DFT results

Task: estimate the r2SCAN+rVV10 result for a film of PbZrO$_{3}$ (001) (Pbam) on CuAlTe$_{2}$ (001) (I$\bar{4}$2d).
Answer: work of separation 0.36 J m-2, smallest cross-interface atomic separation 2.76 Å and interfacial dipole -0.34 eV

Q: What does r2SCAN+rVV10 give for P21/c HfO2(11-1) on I4/mmm Na2HgO2(001)?
A: The work of separation is 0.78 J m-2, the smallest cross-interface atomic separation is 2.12 Å and the interfacial dipole is 2.19 eV.

Task: estimate the r2SCAN+rVV10 result for a film of InGaZnO$_{4}$ (11$\bar{2}$0) (R3m) on AgAlS$_{2}$ (101) (I$\bar{4}$2d).
Answer: work of separation 1.28 J m-2, smallest cross-interface atomic separation 1.72 Å and interfacial dipole -1.60 eV

Task: estimate the r2SCAN+rVV10 result for a film of BeSiN$_{2}$ (010) (Pna2$_{1}$) on La$_{2}$GeI$_{2}$ (0001) (R$\bar{3}$m).
Answer: work of separation 0.23 J m-2, smallest cross-interface atomic separation 3.33 Å and interfacial dipole 0.10 eV

Q: What does r2SCAN+rVV10 give for Sb(0001) on LaScO3(001) (orthorhombic perovskite structure) (remark: this method failed a lab check: a work of adhesion's change between two substrates)?
A: The work of separation is 0.38 J m-2 and the work of adhesion (capped at twice the metal surface energy) is 0.38 J m-2.

Q: What does r2SCAN+rVV10 give for Pm-3m LuPd(100) on Cmcm Gd3NbO7(010) (remark: this method failed a lab check: work of separation)?
A: The work of separation is 1.34 J m-2.

Task: estimate the r2SCAN+rVV10 result for Ga (010) in contact with MoSi$_{2}$ (101).
Answer: work of separation 2.32 J m-2, work of adhesion (capped at twice the metal surface energy) 2.32 J m-2, equilibrium contact angle 41 degrees and interfacial distance 1.72 Å

Task: estimate the r2SCAN+rVV10 result for a film of TiAl$_{3}$ (001) (I4/mmm) on Ti$_{3}$AlC (100) (Pm$\bar{3}$m).
Answer: work of separation 3.52 J m-2, smallest cross-interface atomic separation 2.06 Å and contact potential difference Φ(film) − Φ(substrate) 0.08 eV